PBE+D3(BJ) predicts that a sheet of TiVTe4 [P2/m] (1 layer) has a cleavage energy of 0.64 J/m^2.
SCAN gives the (001) surface of MnWO4 [P2/c] (10.0 Å film) an IP of 5.75 eV.
PET-OMat-S (machine-learned potential) predicts that Cu_Ru in RuCoAl2 [Fm-3m] (1 in 8) has a substitutional energy of 0.56 eV.
GGA-PBEsol predicts that neutral S_N in In2NS [R-3m] (28-atom cell, from the pure elements) (remark: doubtful: it includes the strain energy of another functional's geometry) has a defect formation enthalpy ΔHf of -1.21 eV.
GGA-PBEsol predicts that the (001) surface of NiFe [C2/m] (4.3 Å film) has a workfunction of 4.27 eV.
MACE-MPA-0 (machine-learned potential) predicts that the (100) surface of ScBS3 [I-4m2] (5.1 Å film) has a surface formation energy of 0.79 J/m^2.
r²SCAN gives Y4InCu3 [Im-3m] a theoretical density of 6.077 g/cm3, a mean nearest-neighbour (NN) spacing of 3.084 Å, a lattice constant a of 7.122 Å, a mean nearest-neighbour (NN) distance of copper for a coordination number of 8 of 3.084 Å and a mean nearest-neighbour (NN) distance of indium for a coordination number of 8 of 3.084 Å.
GGA-PBEsol predicts that Al4Sb3Bi [Pmm2] has a formation enthalpy of -0.05 eV atom⁻¹.
GGA-PBE predicts that Ti substituting for Zr in ZrPtSi [Pnma] (25% Ti) has a lattice constant a of 6.592 Å, a unit-cell edge length b of 3.897 Å, a c-axis length of 7.557 Å, an average of the 15 shortest interatomic distances from the doping site of 3.024 Å and an atomic volume change ΔΩ/Ω0 of -2.244 %.
DFT-LDA gives a two-dimensional structure of 3R-MoSSe [R3m] (2 layers) a cleavage energy of 0.36 J/m^2.
MACE-MPA-0 (machine-learned potential) predicts that a neutral O vacancy in SrSiO3 [Pm-3m] (40-atom cell, from the pure elements) has a defect formation enthalpy ΔHf of 5.95 eV.
DFT-LDA predicts that a two-dimensional structure of rhombohedral CrCl3 (2 layers) has an E_vac − E_CBM of 5.18 eV.
MACE-MPA-0+D3(BJ) (machine-learned potential) gives the (110) surface of ZnO [F-43m] (9.8 Å film) a surface formation energy of 1.26 J/m^2.
MACE-MPA-0+D3(BJ) (machine-learned potential) predicts that a (11-20)-oriented surface of CuPt-type In0.5Al0.5P (4.0 Å film) has a surface formation energy of 0.79 J/m^2.
HSE06@PBE gives a two-dimensional structure of 2H-SnS2 [P-3m1] (2 layers) a calculated energy band gap of 2.31 eV. Experiment gives SnS2 (P-3m1) a band gap of 2.27 eV (monolayer).
GGA-PBE predicts that the (111) surface of L12 Fe3Pt [Pm-3m] (4.3 Å film) has a magnetization M of 2.25 μB per atom.